rev-vdW-DF2 run on Sc(C2H4)Cl2 adsorbed on Al/Sc-terminated Al3Sc(111) finished: minimum bond length from adsorbed-species scandium to surface aluminum = 2.80 angstrom, shortest Sc(adsorbate)–Sc(surface) bond length = 3.54 angstrom, minimum bond length from adsorbed-species carbon to surface aluminum = 2.14 angstrom, minimum bond length from adsorbed-species carbon to surface scandium = 2.31 angstrom, minimum bond length from adsorbed-species hydrogen to surface scandium = 2.25 angstrom, minimum bond length from adsorbed-species chlorine to surface scandium = 2.64 angstrom